[DFT (r2SCAN)] an O vacancy with added H and F near the interface of amorphous SiO2 on amorphous InGaZnO4 (model 2), 0.5 Å into the amorphous InGaZnO4 from interface 1 (remark: one site in one model; this method missed its lab check): O-H bond length (charge state +2) = 0.977 Å, harmonic O-H stretch wavenumber (charge state +2) = 3482 cm-1, anharmonic O-H stretch wavenumber (charge state +2) = 3212 cm-1, harmonic O-D stretch wavenumber (charge state +2) = 2535 cm-1, anharmonic O-D stretch wavenumber (charge state +2) = 2393 cm-1
[DFT (r2SCAN)] defect complex V_O + 2 H near the heterointerface of an amorphous Al2O3 film on amorphous InGaZnO4, 1.6 Å into the amorphous InGaZnO4 from interface 2 (remark: one site in one model; the passivant doesn't stay bonded at the defect; this method missed its lab check): O-H bond length (charge state +4) = 0.982 Å, harmonic O-H stretch wavenumber (charge state +4) = 3417 cm-1, anharmonic O-H stretch wavenumber (charge state +4) = 3159 cm-1, harmonic O-D stretch wavenumber (charge state +4) = 2488 cm-1, anharmonic O-D stretch wavenumber (charge state +4) = 2352 cm-1